First-principles data

## α-Al₂O₃ in R3̄c, Cr_{Al} defect, charge +1, spin 1, about C1 symmetry, nucleus: Al with 6 O at 1.83 to 2.01 Å, 2.83 Å from the atom with the most spin, mean of 2 alike
PBEsol on HSE06 geometries results
remark: the isotropic part lacks core polarization
isotropic ²⁷Al HFCC: 6.22 MHz
²⁷Al dipolar hyperfine coupling b (A∥ = a_iso + 2b): 1.01 MHz

## wurtzite AlN in P63mc, Hf on Al's site next to Ti on Al's site, charge +1, spin 1/2, about Cs symmetry, nucleus: Al with 4 N at 1.87 to 1.91 Å, 2.96 Å from the atom with the most spin, mean of 2 alike
hybrid DFT (HSE06) results
remark: the isotropic part lacks core polarization
isotropic ²⁷Al HFCC: 3.60 MHz
²⁷Al dipolar hyperfine coupling b (A∥ = a_iso + 2b): 0.64 MHz